Computed values

compound & space group & system & theory & remark & result \\
\hline
YAG garnet & - & B$_{Al}$ defect, Wyckoff 24d, CN = 4 (O), d$_{avg}$ = 1.77 Å & hybrid DFT (HSE06) & a charge may not be stable & zero phonon line (electron capture at charge +1) 5.29 eV; relaxation energy (electron capture at charge +1) 1.84 eV; mean phonon energy (electron capture at charge +1) 78 meV; lower bound on the Huang Rhys factor (electron capture at charge +1) 23.5; classical barrier to nonradiative capture (electron capture at charge +1) 1.62 eV; emission peak if radiative (electron capture at charge +1) 3.45 eV \\
vacancy-compensated Yb-doped Pca2₁ HfO$_2$, Yb on 6.25% of cation sites and vacancies on 1.56% of O sites & - & zero pressure, single Hf$_{30}$Yb$_2$O$_{63}$ SQS realization, uniform (no nucleation or domain walls) switching through the tetragonal phase & DFT (r2SCAN) & not checked against measurements; the tetragonal structure is distorted & switching barrier 70.2 meV per formula unit; energy of the reversed state relative to the start, with the dopants left in place 12.7 meV per formula unit; spontaneous polarization (half the charge switched along c) 47.9 μC/cm² \\
a-Si$_3$N$_4$ with an areal density of 4.3 per nm² for NH$_2$ and 4.3 per nm² for NH & - & reaction N-H* + Ru(EtCp)2 → N-Ru(EtCp)* + EtCpH (Ru(EtCp)2 = bis(ethylcyclopentadienyl)ruthenium) at a full inhibitor layer of methanesulfonic acid (bound by MeSO3H + NH2* → CH3SO3* + NH3; 3.4 per nm²), less one molecule per cell,, cell footprint 1.16 nm², gas pressure set to 10 Pa & transition-state theory on optB88-vdW//r2SCAN+rVV10 & not checked against measurements; its edge-sharing tetrahedra may be unusually reactive; one patch of a glass that a learned potential made; the separated products may be too high; the slab has a lower form; with estimated vibrations & Arrhenius activation energy of desorption of the gaseous product (250 °C) 1.17 eV; log10 of the rate constant of desorption of the gaseous product in s⁻¹ (250 °C) 7.1 \\
the gas-phase reaction BMe2Et → BHMe2 + C2H4 & - & - & PBE0-D3(BJ)//ωB97M-V & the same calculation in ωB97M-V missed its lab check; the saddle lies below the separated products & activation enthalpy at 298 K (one step) 143.4 kJ/mol \\
wurtzite ZnO & P63mc & Cu on Zn's site next to In on Zn's site, charge 0 & DFT (r2SCAN) & such values missed their lab check & initial-state O 1s binding-energy shift from the perfect crystal (one atom 1.2 Å from the defect's centre) 0.01 eV; initial-state O 1s binding-energy shift from the perfect crystal (one atom 2.0 Å from the defect's centre) -0.34 eV; initial-state O 1s binding-energy shift from the perfect crystal (mean over 2 atoms 2.9 Å from the defect's centre) 0.40 eV; initial-state O 1s binding-energy shift from the perfect crystal (mean over 2 atoms 3.0 Å from the defect's centre) -0.17 eV; initial-state O 1s binding-energy shift from the perfect crystal (one atom 3.7 Å from the defect's centre) 0.36 eV; initial-state O 1s binding-energy shift from the perfect crystal (one atom 4.4 Å from the defect's centre) -0.07 eV \\
reaction SiCl$_2$(OH)(g) + e⁻ → SiCl$_2$(g) + OH⁻(g) & - & - & CCSD(T)//ωB97X-D3(BJ) & not checked against measurements & thermochemical threshold energy at 0 K 1.77 eV \\
adsorbate-free W(110) against non-crystalline Si$_3$N$_4$ with 4.3 NH$_2$ and 4.3 NH per square nanometre & - & initial uptake of bis(diethylamino)silane after the inhibitor aniline (100 Pa; a full layer wherever it stays), under 10 Pa of precursor & transition-state theory on rev-vdW-DF2//r2SCAN+rVV10 (no better than guessing on published processes) & this method missed its lab check on sticking probabilities; first steps on ideal surfaces, not a film's selectivity; one patch of a glass that a learned potential made; the slab has a lower form; this approach missed its lab check on selectivity; uptake on W(110) may be too high & log10 of the uptake rate on W(110) over that on Si3N4 (150 °C) 13.5; log10 of the uptake rate on W(110) over that on Si3N4 (250 °C) 12.4; log10 of the uptake rate on W(110) over that on Si3N4 (350 °C) 11.6 \\
amorphous SiO$_2$ with 4.1×10¹⁴ OH/cm² & - & reaction O-H* + TiI4 → O-TiI3* + HI, lateral cell area: 1.45 nm² & optB88-vdW//r2SCAN+rVV10 & r2SCAN+rVV10 missed its lab check on barriers; a lower path may exist; one patch of a glass that a learned potential made; the slab has a lower form & activation barrier (from the adsorbed state) 0.31 eV; transition-state energy (relative to the separated reactants) -0.51 eV \\
N-Si2Ga dangling bond near the polar Al$_{0.25}$Ga$_{0.75}$N/Si$_3$N$_4$ interfaces & - & 1.4 Å into the amorphous Si3N4 from interface 1, the metal face, (0001), of Al0.25Ga0.75N against Si3N4, total charge 0, reaction: N• + H2 → N-H + H & r2SCAN + harmonic transition-state theory & one path at one site in one model; only H's modes are counted, with one too many at the saddle; no tunnelling; not checked against measurements & kinetic isotope effect on the forward rate, hydrogen over deuterium (at 125 °C) 1.4; kinetic isotope effect on the forward rate, hydrogen over deuterium (at 400 °C) 1.3; kinetic isotope effect on the reverse rate, hydrogen over deuterium (at 125 °C) 1.0; kinetic isotope effect on the reverse rate, hydrogen over deuterium (at 400 °C) 1.0 \\
lone Rh adatom on TiN(111) with O filling all the sites that the next N layer would occupy & - & before reaction with the surface & DFT-PBEsol & the same calculation in r2SCAN+rVV10 missed its lab check; an idealized termination & binding energy against the free atom (positive if bound) 3.28 eV \\
the gas-phase dissociative ionization e⁻ + ReF5 → ReF4 + F⁺ + 2 e⁻ & - & - & ωB97M-V//ωB97X-D3(BJ) & not checked against measurements & thermochemical threshold energy at 0 K 21.48 eV \\
monoclinic ZrO2 & P21/c & vacancy of O next to a vacancy of O, charge +1, spin 1/2, on the O site with 4 Zr at a mean 2.21 Å and the O site with 3 Zr at a mean 2.09 Å, about C1 symmetry, nucleus: Zr with 6 O at 2.05 to 2.18 Å, 4.14 Å from the atom with the most spin & r2SCAN on HSE06 geometries & hardly checked against measurements for such a metal; much of the isotropic part may be the PAW potential's error; the isotropic part is numerically unsure by about 3 MHz; the orbital term is left out, and may be large; the isotropic part lacks core polarization; in a test radical the isotropic part was over 25% off the all-electron value & isotropic ⁹¹Zr hyperfine coupling a -49.9 MHz \\
scission of CH$_3$I* into CH$_3$* and I* on γ-TiAl(110) terminated by Al & - & - & harmonic transition-state theory on optB88-vdW//rev-vdW-DF2 & the same calculation in rev-vdW-DF2 missed its lab check on barriers & log10 of the forward rate constant in s⁻¹ (200 °C) 6.6; log10 of the forward rate constant in s⁻¹ (300 °C) 7.6; log10 of the forward rate constant in s⁻¹ (400 °C) 8.3; log10 of the backward rate constant in s⁻¹ (300 °C, per site at unit coverages) -3.0; log10 of the reaction probability per collision from the gas (300 °C) -3.5 \\
a-InGaZnO$_4$ & - & O atom (neighbours Ga at 1.85 Å (which has 3 O), Ga at 1.89 Å (4 O), In at 2.13 Å (6 O); 3.24 Å from the defect) at an O vacancy (charge +1; the missing O was bonded to 2 Ga and 1 Zn; nearest metals Ga at 2.3 Å, Zn at 2.7 Å, Ga at 3.2 Å, Ga at 3.3 Å and Zn at 3.5 Å) & LAK on r2SCAN geometries & not checked against measurements; a learned potential made the glass; this form is never the stable one in HSE06 & isotropic ¹⁷O hyperfine coupling -48.8 MHz; principal ¹⁷O hyperfine value (smallest in size) -38.3 MHz; principal ¹⁷O hyperfine value (middle in size) -38.6 MHz; principal ¹⁷O hyperfine value (largest in size) -69.5 MHz \\
amorphous In-Ga-Zn oxide (In:Ga:Zn = 2:1:1) & - & Ga atom (bonded to 6 O; 3.79 Å from the defect) at interstitial H (charge +1; as a hydroxyl; nearest metals Zn at 2.2 Å, Ga at 2.4 Å, Zn at 2.4 Å, In at 2.6 Å and In at 2.8 Å) & LAK on r2SCAN geometries & such values missed their lab check; a learned potential made the glass & quadrupole coupling C_Q of ⁷¹Ga 9.1 MHz \\
silylation channel of the gas-phase SiH$_2$Cl$_2$ + SiH$_4$ reaction leading to SiH$_3$SiH$_2$Cl + HCl & - & - & transition-state theory with Eckart tunneling on CCSD(T)//ωB97X-D3(BJ) & not checked against measurements & log10 of the rate constant in cm³ molecule⁻¹ s⁻¹ (100 °C, high-pressure limit) -47.1; log10 of the rate constant in cm³ molecule⁻¹ s⁻¹ (200 °C, high-pressure limit) -39.8; log10 of the rate constant in cm³ molecule⁻¹ s⁻¹ (300 °C, high-pressure limit) -35.0; log10 of the rate constant in cm³ molecule⁻¹ s⁻¹ (400 °C, high-pressure limit) -31.5 \\
gas-phase dissociative electron attachment e⁻ + Sn(iPr) → Sn + iPr⁻ & - & - & PBE0-D3(BJ)//ωB97X-D3(BJ) & not checked against measurements; an atom's spin-orbit lowering may be too small & thermochemical threshold energy at 0 K 2.20 eV \\
the reaction cyclo[CH2CH2CH2CHCHCH]* → chd* + H* on Si-terminated TiSi(210) (axes b < c < a) & - & chd: 1,3-cyclohexadiene & rev-vdW-DF2 & this method missed its lab check & activation barrier from the adsorbed reactant 0.81 eV \\
diffusion of the Al vacancy along the coincidence interface of NiAl(110) with bcc Ta(110) & - & commensurate 2:3 supercell, rotated 0°, with Ta strained 0.1%/0.1% & DFT (r2SCAN) & this method missed its lab check; an idealized interface & segregation energy from the same defect in bulk NiAl (negative if bound) -0.28 eV \\
4H-silicon carbide & - & Ir$_{Si}$ defect, Si(h) site, total magnetization 0 μ_B (q = +1) and 1 μ_B (q = 0) & hybrid DFT (HSE06) & such values missed their lab check & relaxation energy (charge +1, from the geometry of charge 0) 0.30 eV; Huang Rhys factor (charge +1, from the geometry of charge 0) 4.3; effective phonon energy (charge +1, along the +1/0 configuration coordinate) 60 meV; relaxation energy (charge 0, from the geometry of charge +1) 0.30 eV; Huang Rhys factor (charge 0, from the geometry of charge +1) 4.3; effective phonon energy (charge 0, along the +1/0 configuration coordinate) 61 meV \\
ditantalum nitride (Ta$_2$N) & P-31m, No. 162 & Si$_{Ta}$ defect, element-rich limits at μ$_i$ = μ$_i$(pure element) or where a vacancy formation energy reaches zero, other compounds neglected & PBEsol on r2SCAN geometries & not checked against measurements & solution energy (Ta-rich, Si from bulk Si) 2.78 eV; solution energy (N-rich, Si from bulk Si) 1.19 eV \\
amorphous In-Ga-Zn oxide (In:Ga:Zn = 3:1:2) & - & mean spectrum of 8 random O atoms, defect-free, quenched sample 3, 1 eV broadening, energy scale calibrated to ZnO's measured peak & LAK with a full core hole on r2SCAN geometries & not checked against measurements; a learned potential made the glass & peak cross-section of the O K-edge absorption (the only peak) 0.95 Mb \\
reaction SeS⁺(g) → Se(g) + S⁺(g) & - & - & ωB97M-V//ωB97X-D3(BJ) & not checked against measurements & dissociation energy at 0 K 5.04 eV \\
Sn on Ta's site in amorphous Ta4N5 & - & mean over sites & DFT (r2SCAN) & not checked against measurements; a learned potential made the glass; only 2 sites gave a value; sites were chosen for an easy hop of the host's atom & binding energy to a neighbouring Ta vacancy (positive if they attract) 0.59 eV \\